DFT results

crystal & case & method & remark & harmonic frequency [cm^-1] \\
\hline
alpha-cristobalite SiO$_2$ (101) surface carrying 4.9 × 10¹⁴ single silanols/cm² & band of the Si-O stretch of O bonded to Ru and Si (one mode per cell) at the reacting site before the step O-Ru(EtCp)* + N2H4 → O-Ru(NHNH2)* + EtCpH (earlier: Ru(EtCp)(dmpd) binds at O-H and loses dmpd as Hdmpd; dmpd = 2,4-dimethylpentadienyl), 1.6 nm² cell & GGA-PBEsol & such values missed their lab check in r2SCAN+rVV10; another conformer than in r2SCAN+rVV10 & 991 \\